crystal; space group; theory; remark; bulk/shear modulus ratio; longitudinal wave velocity [km s⁻¹]; shear sound velocity [km s⁻¹]; average sound velocity [km s⁻¹]; Debye temp. [K]; κL,min [W m-1 K-1]
Mg2InAlF8; C2/m; r²SCAN; -; 1.38; 4.59; 2.79; 3.08; 384; 0.99
ZrTa2Ru; Immm; r²SCAN; metallic, and in good metals electrons carry most of the heat; 2.20; 4.92; 2.62; 2.93; 334; 0.83
HgGa2Se2; R-3m; r2SCAN+rVV10; -; 1.86; 2.70; 1.51; 1.68; 168; 0.36
Pd5AlSe; P4/mmm; r²SCAN; metallic, and in good metals electrons carry most of the heat; 3.32; 4.66; 2.16; 2.43; 289; 0.79